DFT results

compound & method & wavenumber of the highest-lying longitudinal polar phonon [cm-1] \\
\hline
pyrochlore Y$_{2}$Ru$_{2}$O$_{7}$ & PBEsol+U & 694 \\